formula & space group & theory & remark & formation energy [eV/atom] \\
\hline
AgPbSeF & P4/nmm & HSE06 & doubtful: it includes the strain energy of another functional's geometry & -1.10 \\
HfZr6In & Amm2 & r2SCAN+SOC & doubtful: it includes the strain energy of another functional's geometry & -0.12 \\
SrTe3 & P-421m & MACE-MPA-0 (machine-learned potential) & - & -0.81 \\
Ru2Ag2Co & R3m & PBEsol & - & 0.26 \\